First-principles data

rev-vdW-DF2 run on Q³ α-cristobalite SiO2(101) surface (4.9 SiOH nm⁻²), band of the O-H stretch of hydrogen-bonded OH bonded to Hf and Si (one mode per cell) at the reacting site after the step O-Hf(C5H5)(OH)2* + H2O → O-Hf(OH)3* + CpH (earlier: HfCp(NMe2)3 binds at O-H and loses NMe2 as HNMe2, then H2O replaces the grafted group's NMe2 with OH, releasing HNMe2 (twice)), cell covering 1.6 square nanometres (remark: the product may have lower forms) finished: mean length of the stretching bonds = 0.994 Å
r²SCAN+rVV10 run on (0001) surface of β-Si3N4 bearing 6.0 NH2 and 6.0 NH per square nanometer, band of the free N-H stretch of hydrogen-bonded NH2 bonded to Hf and Si (one mode per cell) at the reacting site after the step N-HfCl2(NH2)* + NH3 → N-HfCl(NH2)2* + HCl (earlier: HfCl4 binds at N-H and loses Cl as HCl, then NH3 replaces the grafted group's Cl with NH2, releasing HCl), cell covering 1.5 square nanometres (remark: the product may have lower forms) finished: mean length of the stretching bonds = 1.019 Å, Cartesian force constant between the bond's two atoms (along the bond) = 39.2 eV/Å²
rev-vdW-DF2 run on pristine Si(100) in the p(2×2) asymmetric-dimer structure, band of the antisymmetric N-C stretch of CH3 bonded to N (the highest in wavenumber of 3 such; one mode per cell) at the reacting site after the step HfCp(NMe2)3 → Hf(C5H5)(NMe2)2* + NMe2*, cell covering 1.2 square nanometres (remark: the product may have lower forms) finished: mean length of the stretching bonds = 1.456 Å
r²SCAN+rVV10 run on Ru(0001), with a quarter layer of O in hcp hollows (2×2), band of the C-H stretch of CH2 bonded to C and two Ru (the lower in wavenumber of 2 such; one mode per cell) at the reacting site after the step ZnEt2 → ZnEt* + Et*, 1.0 nm² cell (remark: the product may have lower forms) finished: mean length of the stretching bonds = 1.119 Å, Cartesian force constant between the bond's two atoms (along the bond) = 23.5 eV/Å²
r²SCAN+rVV10 run on (-111) facet of monoclinic HfO2 hydroxylated to 2.3 terminal and 2.3 bridging OH sites per nm², band of the Hf-O stretch of O bonded to Hf and Si (mixed with the antisymmetric Hf-O stretch of O bonded to three Hf and Si; one mode per cell) at the reacting site after the step O-H* + SiCl4 → O-SiCl3* + HCl, cell covering 1.3 square nanometres (remark: the product may have lower forms) finished: mean length of the stretching bonds = 2.052 Å, Cartesian force constant between the bond's two atoms (along the bond) = 10.1 eV/Å², share of the named motion in the band = 68 %
DFT-PBEsol run on bare molybdenum (110) substrate, band of the symmetric Mo-C stretch of CH3 bonded to three Mo (one mode per cell) at the reacting site after the step Pt(MeCp)Me3 → Pt(MeCp)Me2* + Me*, cell covering 1.1 square nanometres (remark: other bonds also changed, which the equation doesn't show; the product may have lower forms) finished: mean length of the stretching bonds = 2.336 Å
r²SCAN+rVV10 run on clean MgO(100) slab, band of the Mg-N stretch of N bonded to two C and Mg (mixed with the skeletal bend at N bonded to two C and Mg; motion of the slab's own bonds; one mode per cell) at the reacting site after the step SiMe3(NMe2) → SiMe3* + NMe2*, cell covering 1.4 square nanometres (remark: the product may have lower forms) finished: mean length of the stretching bonds = 2.076 Å, Cartesian force constant between the bond's two atoms (along the bond) = 5.3 eV/Å²
r²SCAN+rVV10 run on amorphous InGaZnO4 surface model (OH coverage = 6.9 nm⁻²), band of the Al-O stretch of O bonded to Al and two Zn (mixed with the skeletal bend at Zn bonded to four O; one mode per cell) at the reacting site before the step O-H* + O-AlCl2* → (O)2AlCl* + HCl (earlier: AlCl3 monomer binds at O-H and loses Cl as HCl), cell covering 1.2 square nanometres (remark: one small patch, and a learned potential made the glass; other bonds also changed, which the equation doesn't show) finished: mean length of the stretching bonds = 1.727 Å, Cartesian force constant between the bond's two atoms (along the bond) = 18.8 eV/Å², share of the named motion in the band = 51 %
r²SCAN+rVV10 run on Si0.25Ge0.75(001)-2×1 (clean), band of the Si-B stretch of BH2 bonded to Si (one mode per cell) at the reacting site after the step BH3(g) → BH2* + H* (at the two atoms of one dimer (bare Si and bare Si)), cell covering 2.5 square nanometres (remark: the product may have lower forms) finished: mean length of the stretching bonds = 1.943 Å, Cartesian force constant between the bond's two atoms (along the bond) = 13.2 eV/Å²
r²SCAN+rVV10 run on bare hexagonal La2O3(0001), band of the antisymmetric Mo-O stretch of O bonded to La and Mo (2 modes per cell) at the reacting site after the step MoO2Cl2 → MoO2Cl* + Cl*, cell covering 1.2 square nanometres (remark: the product may have lower forms) finished: mean length of the stretching bonds = 1.763 Å, Cartesian force constant between the bond's two atoms (along the bond) = 33.6 eV/Å²
DFT-PBEsol run on AlN(10-10) fully covered with Al–NH2 and N–H groups (one adsorbate per top-layer Al or N), band of the Al-N stretch of NH2 bonded to Al (mixed with the motion of the slab's own bonds; the lower in wavenumber of 2 such; 5 modes per cell) at the reacting site before the step N-H* + HfCl4 → N-HfCl3* + HCl, cell covering 0.9 square nanometres finished: mean length of the stretching bonds = 1.843 Å
rev-vdW-DF2 run on bare rhodium (111) substrate, band of the antisymmetric Rh-O stretch of O bonded to C and three Rh (mixed with the skeletal bend at Rh bonded to O and 9 Rh; the higher in wavenumber of 2 such; one mode per cell) at the reacting site before the step OMe* + H* → MeOH (earlier: MeOH dissociates at a bond to H), cell covering 1.0 square nanometres finished: mean length of the stretching bonds = 2.111 Å